Calculated properties

Task: estimate the r2SCAN result for Cu2WCl6 [P21/c].
Answer: volume 22.6 Å³/atom